First-principles data

D022 Al3Nb, Mg at the Nb position, 1 out of 9 | GGA-PBEsol | density of states N(E) averaged over approximately EF ± 0.4 eV: 0.214 states/eV per atom